* Ge(111) surface with each topmost Ge atom bonded to one H atom, etch step (*Ge)SiI3 → *GeI + SiI2(g) (SiI2 leaving), 1.25 nm² surface cell: RPBE//r²SCAN+rVV10 (remark: r2SCAN+rVV10 missed its lab check on desorption) reaction energy to separated products 0.67 eV, E_des of the gaseous product -0.06 eV
* *SiHBr → *SiBr + *H on Mo5Si3(110) (Si-terminated): optB88-vdW//rev-vdW-DF2 (remark: not checked against measurements) reaction energy E_rxn, non-interacting separate adsorbates -0.18 eV
* surface reaction Al(CH3CH(CH2)CH3)(ads) → Al(ads) + CH3CH(CH2)CH3(ads) on Ni2Al3(10-11) with Al termination: rev-vdW-DF2 (remark: this method puts whole depositions too far uphill) reaction energy E_rxn, non-interacting separate adsorbates -0.24 eV
* Al(C2H5)Cl* → Al(C2H5)* + Cl* on Al/Cu-terminated η2-CuAl(001) (axes b < c < a): optB88-vdW//rev-vdW-DF2 (remark: this method puts whole depositions too far uphill) reaction energy E_rxn, non-interacting separate adsorbates 0.06 eV